| Compound | Symmetry | Case | Theory | Remark | Result |
|---|---|---|---|---|---|
| potassium scandium molybdate | P-3m1, #164 | - | r2SCAN+rVV10 | - | net magnetic moment μ 0.00 μB per atom |
| Rh<sub>2</sub>HfSi(1 1 1) | Fm-3m, #225 | - | r²SCAN | perhaps lowered by a distortion | surface energy 1.41 J m⁻² |
| Na2PtS2 | Cmc21 | - | HSE06+D3 | - | computed lowest direct bandgap 2.86 eV; crystal density 5.44 g/cm^3; formation energy with respect to competing phases -30 meV per atom |
| SbNS<sub>2</sub>F<sub>6</sub>(1 0 0) | C2/m, #12 | - | r2SCAN+rVV10 | - | surface energy 0.17 J m⁻² |
| CdZn<sub>2</sub>S<sub>3</sub> | Imm2, #44 | - | HSE06 | - | computed E<sub>g</sub> 2.73 eV |
| Mg<sub>2</sub>GaAsN<sub>4</sub> | Pmn2<sub>1</sub>, #31 | - | r²SCAN | - | aa component of the lattice thermal conductivity tensor at 300 K (BTE with r2SCAN force constants) 66.56 W/m-K; κ<sub>L</sub> along b at 300 K (r2SCAN, phonon BTE) 45.75 W/m-K; c-axis phonon thermal conductivity κ<sub>ph</sub> at T = 300 K (Boltzmann transport equation, r²SCAN meta-GGA) 66.19 W/m-K; phonon MFP at 50% of cumulative κ<sub>L</sub> at 300 K from the Boltzmann transport equation with r2SCAN 286.9 nm; κ<sub>L</sub> (avg., isotopically pure, 300 K, r2SCAN-BTE) 61.52 W/m-K; proportion of heat-carrying phonon scattering due to four-phonon interactions in an r2SCAN BTE calculation at 300 K 2.1 % |
| Ca3SbBO3 | P63/mmc | gap: G0W0, wavelength: 589, thickness: 500 | r2SCAN with independent particles and G0W0's gap, at long wavelengths | - | static refractive index in the independent-particle approximation 2.16; independent-particle birefringence Δn in the long-wavelength limit 0.051 |
| CaLa<sub>2</sub>In<sub>3</sub> | P-3m1, #164 | - | isotropic Eliashberg theory in r2SCAN | - | r2SCAN superconducting transition temperature from isotropic Eliashberg theory including any spin-orbit correction 1.1 K |
| InSn<sub>2</sub>Sb | I-42d, #122 | - | r2SCAN+rVV10 | - | phonon MFP at 50% of cumulative κ<sub>L</sub> at 300 K from the Boltzmann transport equation with r2SCAN 208.7 nm; proportion of heat-carrying phonon scattering due to four-phonon interactions in an r2SCAN BTE calculation at 300 K 21.7 % |
| La<sub>3</sub>SbSe<sub>2</sub> | Immm, #71 | - | the Boltzmann equation for a metal (on r2SCAN's electron-phonon coupling, with PBEsol's spin-orbit correction) | - | r2SCAN electron mean free path at 300 K, including any spin-orbit correction 7.6 nm; phonon-limited electrical resistivity at 300 K 23.73 micro-ohm cm; 300 K resistivity of 8-nm-wide square nanowires from r2SCAN, corrected for spin-orbit interaction where applicable 38.9 micro-ohm cm; Drude momentum relaxation time of electrons at 300 K in r2SCAN, with any spin-orbit coupling correction included 11.1 fs; resistivity along the most resistive direction divided by that along the least resistive (r²SCAN, any spin-orbit correction included) 1.10; minimum over directions of the phonon-limited resistivity ρ at 300 K (r2SCAN, with SOC correction if any) 22.77 micro-ohm cm |
| double perovskite strontium zinc tungstate | P2<sub>1</sub>/c, #14 | - | Boltzmann equation in r2SCAN | - | fractional contribution of intermode tunnelling to κ<sub>ph</sub> at T = 300 K from the phonon Boltzmann equation in r2SCAN 19.51 %; max-to-min anisotropy ratio of the phonon thermal conductivity at 300 K from r²SCAN BTE calculations 1.16; κ<sub>lat</sub> along the lowest-conductivity axis (T = 300 K, r²SCAN) 2.44 W/m-K; mean relative phonon linewidth at 300 K (BTE, r2SCAN) 3.48 %; isotropic average of the lattice thermal conductivity tensor at 300 K (Boltzmann transport, r2SCAN meta-GGA) 2.63 W/m-K |
| KZrSnF<sub>7</sub> | Pnma, #62 | - | PBE0 | - | formation energy from the elements -3.27 eV atom⁻¹ |
| Zn<sub>2</sub>MnPd<sub>2</sub>O<sub>8</sub> | C2/m, #12 | - | r²SCAN | - | formation energy from the elements -1.18 eV atom⁻¹ |
| La<sub>4</sub>Ti<sub>3</sub>O<sub>12</sub> | R-3, #148 | - | r²SCAN | - | bulk modulus B<sub>0</sub> 165 GPa |
| Ho<sub>6</sub>Tl<sub>2</sub>C | Fm-3m, #225 | - | r²SCAN | 4f moments left out; the magnetic order is undecided | net magnetic moment μ 0.10 μB per atom |
| Ba<sub>3</sub>In | P6<sub>3</sub>/m, #176 | - | revTPSS | - | formation energy from the elements -0.26 eV atom⁻¹ |
| Hf<sub>3</sub>AsN | Cmcm, #63 | - | r2SCAN, with independent particles | - | Im(ñ) of the film at 365 nm 2.18; thin-film refractive index (n) at λ = 365 nm 2.20 |
| Ba<sub>3</sub>As<sub>2</sub>P | P-62m, #189 | - | phonons at Γ and the response to a field (r2SCAN+rVV10) | - | static dielectric constant ε<sub>s</sub> (AMSET input) 13.0; ħω_po 22 meV |
| Ca<sub>6</sub>MnO<sub>8</sub> | Fm-3m, #225 | - | r²SCAN | with a line 93% as strong at 363 cm⁻¹ | position of the strongest infrared absorption line 312 cm-1 |
| Ni3Te2 | P21/m | - | r2SCAN+rVV10 | - | formation energy from the elements -0.16 eV atom⁻¹ |
| TbCoSi<sub>3</sub> | I4mm, #107 | - | r²SCAN | - | formation energy from the elements -0.64 eV atom⁻¹ |
| Sc<sub>5</sub>SbTe<sub>4</sub> | R-3m, #166 | - | vdW-DF3-opt2 | - | atomic volume 25.1 Å³/atom |
| Y<sub>2</sub>SeS<sub>2</sub> | Immm, #71 | - | Boltzmann equation in r2SCAN+rVV10 | - | fractional contribution of intermode tunnelling to κ<sub>ph</sub> at T = 300 K from the phonon Boltzmann equation in r2SCAN 1.16 %; max-to-min anisotropy ratio of the phonon thermal conductivity at 300 K from r²SCAN BTE calculations 2.04; lattice thermal conductivity along the least conductive direction at 300 K (BTE, r2SCAN) 5.42 W/m-K; mean relative phonon linewidth at 300 K (BTE, r2SCAN) 1.45 %; isotropic average of the lattice thermal conductivity tensor at 300 K (Boltzmann transport, r2SCAN meta-GGA) 8.32 W/m-K |
| Ca2Ti3O8 | C2/m | - | r2SCAN+U+rVV10 | - | formation energy from the elements -3.42 eV atom⁻¹ |